Calculated properties

Formula, Case, Functional, Remark, Result
the reaction AlI3* → AlI2* + I* on Al/Ni-terminated NiAl(110) precovered with 1.2 iPr-amd per nm², "1.64 nm² cell, iPr-amd: N,N'-diisopropylacetamidinate", harmonic transition-state theory on optB88-vdW//rev-vdW-DF2, "the same calculation in rev-vdW-DF2 missed its lab check on clean surfaces' barriers; a bond is so stretched that an adsorbate may be little more than its pieces; an adsorbed state may be short-lived; it may split as it lands; no saddle was found on the path; may be too fast, as any rise to the separated fragments isn't counted", log10 of the rate constant of the forward reaction in s⁻¹ at 200 °C 13.0; log10 of the rate constant of the forward reaction in s⁻¹ at 300 °C 13.1; log10 of the rate constant of the forward reaction in s⁻¹ at 400 °C 13.1
the reaction Rh(EtCp)(cod)* → Rh(cod)* + (EtCp)* on Rh(211) precovered with 7.3 CO per nm², "1.78 nm² cell, cod: 1,5-cyclooctadiene", harmonic transition-state theory on optB88-vdW//rev-vdW-DF2, "the same calculation in rev-vdW-DF2 missed its lab check on clean surfaces' barriers; may be too fast, as any rise to the separated fragments isn't counted", "log10 of the rate constant of the forward reaction in s⁻¹ at 200 °C 6.0; log10 of the rate constant of the forward reaction in s⁻¹ at 300 °C 7.2; log10 of the rate constant of the forward reaction in s⁻¹ at 400 °C 8.1; log10 γ (reaction probability per gas-phase collision with the surface, no blocking by the layer, 300 °C) 0.0"
IrCl(CO)3* scission to Ir(CO)3* + Cl* on Si-terminated IrSi (011) (axis convention b < a < c) precovered by 10.2 H nm⁻², 1.57 nm² surface supercell, harmonic transition-state theory on rev-vdW-DF2, "this method missed its lab check on clean surfaces' barriers; the layer rearranges into a higher form than its reference, and a lower one may exist; may be too fast, as any rise to the separated fragments isn't counted", log10 of the rate constant of the forward reaction in s⁻¹ at 200 °C 6.2; log10 of the rate constant of the forward reaction in s⁻¹ at 300 °C 7.1; log10 of the rate constant of the forward reaction in s⁻¹ at 400 °C 7.6
reaction Mo(N(CH3)2)4* → Mo(CH3NCH2)(N(CH3)2)3* + H* on Si-terminated tetragonal MoSi2(112) precovered with 6.1 Cl per nm², 1.65 nm² surface supercell, harmonic transition-state theory on RPBE//rev-vdW-DF2, "the surface itself rearranges; includes a transfer of charge that depends on the cell, and is probably overstated; the layer rearranges into a higher form than its reference, and a lower one may exist; the search may have missed a lower arrangement of the layer; may include a further rebuilding of the surface; may be too fast, as any rise to the separated fragments isn't counted", log10 of the rate constant of the forward reaction in s⁻¹ at 200 °C -39.2; log10 of the rate constant of the forward reaction in s⁻¹ at 300 °C -31.0; log10 of the rate constant of the forward reaction in s⁻¹ at 400 °C -25.3
CO2* → CO* + O* step on an Ru(10-15) surface pre-dosed with 8.9 CO per nm², 1.35 nm² surface supercell, harmonic transition-state theory on RPBE//rev-vdW-DF2, "the layer rearranges into a higher form than its reference, and a lower one may exist; the search may have missed a lower arrangement of the layer; the reactant is unbound in this method, so this means little", log10 of the rate constant of the forward reaction in s⁻¹ at 200 °C 6.1; log10 of the rate constant of the forward reaction in s⁻¹ at 300 °C 7.3; log10 of the rate constant of the forward reaction in s⁻¹ at 400 °C 8.2
reaction Mo((CH3)3CN)2Cl2* + O* → Mo(CH3C(CH2)(CH3)N)((CH3)3CN)Cl2* + OH* on Mo(110) precovered with 9.1 O per nm², 1.75 nm² surface supercell, harmonic transition-state theory on RPBE//rev-vdW-DF2, "an adsorbed state may be short-lived; it may split as it lands; may be too fast, as any rise to the separated fragments isn't counted", base-10 logarithm of the per-site forward rate constant in s⁻¹ at 200 °C and unit coverages -9.7; base-10 logarithm of the per-site forward rate constant in s⁻¹ at 300 °C and unit coverages -6.0; base-10 logarithm of the per-site forward rate constant in s⁻¹ at 400 °C and unit coverages -3.4
"on Ir(211), the step Ir(cyclo-CCHCHCHCH)(C2H4)2(a) → Ir(C2H4)2(a) + cyclo-CCHCHCHCH(a)", -, harmonic transition-state theory on r²SCAN+rVV10//rev-vdW-DF2, "the same calculation in rev-vdW-DF2 missed its lab check on barriers; an adsorbate's ring lies on the surface, and has nearly left its metal; the barrier may be too low, as DFT didn't follow the whole path", log10 of the rate constant of the forward reaction in s⁻¹ at 200 °C 5.4; log10 of the rate constant of the forward reaction in s⁻¹ at 300 °C 6.6; log10 of the rate constant of the forward reaction in s⁻¹ at 400 °C 7.5
reaction TaH3Cp2* → TaH3(Cp)* + (Cp)* on N-terminated ε-TaN(10-11), -, harmonic transition-state theory on optB88-vdW//rev-vdW-DF2, "the same calculation in rev-vdW-DF2 missed its lab check on barriers; an adsorbate's ring lies on the surface, and has nearly left its metal; it probably has a faster way to split", log10 of the rate constant of the forward reaction in s⁻¹ at 200 °C 8.6; log10 of the rate constant of the forward reaction in s⁻¹ at 300 °C 9.5; log10 of the rate constant of the forward reaction in s⁻¹ at 400 °C 10.1
the reaction AlCpI2* → AlI2* + (Cp)* on Al-terminated D023-ZrAl3(110), -, harmonic transition-state theory on r²SCAN+rVV10//rev-vdW-DF2, the same calculation in rev-vdW-DF2 missed its lab check on barriers, "log10 of the rate constant of the forward reaction in s⁻¹ at 200 °C 8.1; log10 of the rate constant of the forward reaction in s⁻¹ at 300 °C 8.9; log10 of the rate constant of the forward reaction in s⁻¹ at 400 °C 9.4; common logarithm of the rate constant of the back reaction in s⁻¹ per site, at 300 °C and unit coverages 7.3; log10 γ at 300 °C, γ = reaction probability per gas-surface collision 0.0"
reaction Cu(hfac)(cod)* → Cu(hfac)* + cod* on Al-terminated θ-CuAl2(001) precovered with 3.8 C2H5 per nm², "1.83 nm² cell, cod: 1,5-cyclooctadiene, hfac: hexafluoroacetylacetonate", harmonic transition-state theory on r²SCAN+rVV10//rev-vdW-DF2, "the same calculation in rev-vdW-DF2 missed its lab check on clean surfaces' barriers; the layer rearranges into a higher form than its reference, and a lower one may exist; an adsorbed state may be short-lived; it may split as it lands; the surface itself rearranges; may be too fast, as any rise to the separated fragments isn't counted; further bonds break past the saddle", log10 of the rate constant of the forward reaction in s⁻¹ at 200 °C 4.9; log10 of the rate constant of the forward reaction in s⁻¹ at 300 °C 6.5; log10 of the rate constant of the forward reaction in s⁻¹ at 400 °C 7.6
the reaction HCl* + O* → OH* + Cl* on Al/Ru-terminated RuAl(110), -, harmonic transition-state theory on RPBE//rev-vdW-DF2, -, "base-10 logarithm of the per-site forward rate constant in s⁻¹ at 200 °C and unit coverages 12.8; base-10 logarithm of the per-site forward rate constant in s⁻¹ at 300 °C and unit coverages 12.7; base-10 logarithm of the per-site forward rate constant in s⁻¹ at 400 °C and unit coverages 12.7; common logarithm of the rate constant of the back reaction in s⁻¹ per site, at 300 °C and unit coverages 5.8"
formation of HfF* and HF* from HfF2* and H* on the silicon-terminated HfSi(210) surface (indexed with b < c < a), -, harmonic transition-state theory on RPBE//rev-vdW-DF2, -, "base-10 logarithm of the per-site forward rate constant in s⁻¹ at 200 °C and unit coverages -9.4; base-10 logarithm of the per-site forward rate constant in s⁻¹ at 300 °C and unit coverages -5.2; base-10 logarithm of the per-site forward rate constant in s⁻¹ at 400 °C and unit coverages -2.3; common logarithm of the rate constant of the back reaction in s⁻¹ per site, at 300 °C and unit coverages 10.6"
the reaction Co(tmeda)Cl2* + SiCl3* → Co(tmeda)Cl* + SiCl4* on Co/Si-terminated CoSi2(110), tmeda: tetramethylethylenediamine, harmonic transition-state theory on r²SCAN+rVV10//rev-vdW-DF2, "the same calculation in rev-vdW-DF2 missed its lab check on barriers; a lower minimum lies just before the saddle; only an estimate, as no saddle converged; further bonds break past the saddle", base-10 logarithm of the per-site forward rate constant in s⁻¹ at 200 °C and unit coverages 9.0; base-10 logarithm of the per-site forward rate constant in s⁻¹ at 300 °C and unit coverages 9.8; base-10 logarithm of the per-site forward rate constant in s⁻¹ at 400 °C and unit coverages 10.4
reaction Co(tmeda)Cl* → CoCl* + tmeda* on Co/Si-terminated CoSi(100), tmeda: tetramethylethylenediamine, harmonic transition-state theory on r²SCAN+rVV10//rev-vdW-DF2, the same calculation in rev-vdW-DF2 missed its lab check on barriers; the energy of spin polarization is rev-vdW-DF2's; the slab's lower magnetic state isn't used, "log10 of the rate constant of the forward reaction in s⁻¹ at 200 °C 5.5; log10 of the rate constant of the forward reaction in s⁻¹ at 300 °C 7.0; log10 of the rate constant of the forward reaction in s⁻¹ at 400 °C 8.0; common logarithm of the rate constant of the back reaction in s⁻¹ per site, at 300 °C and unit coverages 8.0"
the reaction Ni(CH2CHCH2)(Cp)* → Ni(CH2CHCH2)* + (Cp)* on Ni-terminated δ-Ni2Si(100) (axes b < a < c) precovered with 7.6 H per nm², 1.05 nm² cell, harmonic transition-state theory on rev-vdW-DF2, "this method missed its lab check on clean surfaces' barriers; the layer rearranges into a higher form than its reference, and a lower one may exist; an adsorbate's ring lies on the surface, and has nearly left its metal; may be too fast, as any rise to the separated fragments isn't counted", log10 of the rate constant of the forward reaction in s⁻¹ at 200 °C 12.4; log10 of the rate constant of the forward reaction in s⁻¹ at 300 °C 12.5; log10 of the rate constant of the forward reaction in s⁻¹ at 400 °C 12.6
the reaction CH3* → CH2* + H* on Si-terminated Mo5Si3(110), -, harmonic transition-state theory on optB88-vdW//rev-vdW-DF2, "the same calculation in rev-vdW-DF2 missed its lab check on barriers; the barrier may be too low, as DFT didn't follow the whole path", "log10 of the rate constant of the forward reaction in s⁻¹ at 200 °C 4.4; log10 of the rate constant of the forward reaction in s⁻¹ at 300 °C 5.9; log10 of the rate constant of the forward reaction in s⁻¹ at 400 °C 7.0; common logarithm of the rate constant of the back reaction in s⁻¹ per site, at 300 °C and unit coverages 5.2"